Computed values

formula & symmetry & case & functional & EA [eV] \\
\hline
Bi2Sb2Te3 & R-3m & (11-20) surface, 8.7 Å film & rSCAN & 4.23 \\
ordered Mg0.25Zn0.75O & - & (100) thin film, ~11 Å thick, outermost Zn replaced by Sn & WC & 2.95 \\
ordered Sn0.5Ge0.25Si0.25 (010) surface & P2_1/m & slab thickness 4.3 Å, H-passivated & DFT-r2SCAN & 3.07 \\
RbSnInCl6 (11-20) surface & P312 & film thickness 3.5 Å & optB88-vdW & 3.93 \\